First-principles data

Within LDA, the Te_{Se}^{0} defect (site 3 of 5) in a sheet of Hf2ZrSe5Te (supercell size: 27 atoms) (remark: doubtful) is found to have a density of states within about 0.4 eV of the Fermi level of 0.156 states/eV per atom.
Within PBE, tetragonal Hf2Cd (space group No. 139) is found to have a lattice constant a of 3.099 Å, a lattice constant c of 13.74 Å, a density of 11.81 g/cm³, a mean distance to the nearest neighbour of 3.077 Å and a shortest distance between two atoms of 3.066 Å. When it is measured, a = 3.27, c = 11.88 Å (MoSi2 type).
Within PBEsol, Ba2Pd4P2SbAs (space group I4mm) is found to have a volume of 21.6 Å³ per atom.
The (0 1 0) surface plane of orthorhombic tungsten diphosphide (space group No. 36) (11.2 Å thick layer) was studied in PBE, where its surface energy equals 1.40 J/m².
Within WC, the Y_{Sc} defect in tetragonal ordered Sc0.25Ga0.5Al0.25N (space group No. 111) (substituted fraction x = 1/4) is found to have a computed widest gap near the Fermi level of 2.124 eV and a computed gap between filled and empty levels of 2.124 eV.
Within HSE06, Zr substituting for Hf in Hf3GeO8 (space group P-43m) (16.7% Zr) is found to have a computed widest gap near the Fermi level of 5.677 eV and a computed gap between filled and empty levels of 5.677 eV.
Within LDA, the (11-20) surface of MgCdSe2 (space group P3m1) (4.3 Å film) is found to have an electron affinity of 3.81 eV.
Within PBEsol, monoclinic Pd2Au3CuSbSi3 (space group No. 6) is found to have a density of states within about 0.4 eV of the Fermi level of 0.376 states/eV per atom.
orthorhombic NbWMo2S8 (space group No. 25) was studied in GFN1-xTB (tight binding), where its density of states within about 0.4 eV of the Fermi level equals 0.294 states/eV per atom.
Within r2SCAN, orthorhombic NbWS2Se2 (space group No. 25) (remark: doubtful: it includes the strain energy of another functional's geometry) is found to have a formation energy of -0.87 eV per atom.
Al2B2P3N (space group P3m1) was studied in PBE, where its density of states within about 0.4 eV of the Fermi level equals 0.084 states/eV per atom.
Within PBE, the W_{V}^{0} defect in hexagonal VW2N3 (space group No. 187) (supercell size: 24 atoms) is found to have a density of states within about 0.4 eV of the Fermi level of 0.478 states/eV per atom.
The (1 1 0) surface plane of tetragonal SnPbS2 (space group No. 123) (5.9 Å thick layer) was studied in PBEsol, where its electron affinity equals 3.02 eV.
Within PBE, the (010) surface of HfTi2Si3C6 (space group Cm) (14.5 Å film) is found to have a mean distance to the nearest neighbour of 1.927 Å, a distance between the film's outermost nuclei of 13.27 Å and a shortest distance between two atoms of 1.811 Å.
Within PBE, a neutral Nb vacancy in a sheet of NbSe2 (36-atom cell) is found to have a height between the outermost atoms of 3.343 Å, a mean outward shift of the defect site's first shell of neighbours of -0.034 Å and a largest shift of a host atom of 0.099 Å.
The (1 0 0) surface plane of orthorhombic AlMo (space group No. 65) (9.9 Å thick layer) was studied in PBEsol, where its work function equals 4.04 eV.